Computed values

With DFT (r2SCAN), we obtain for Fe2Ge2Mn3Si (Ibam) a calculated E_gap of 0.00 eV.
With G0W0 with spin-orbit coupling, we obtain for orthorhombic Bi2MoO6 a calculated E_gap of 3.62 eV. Experiment gives it a band gap of 2.6 eV.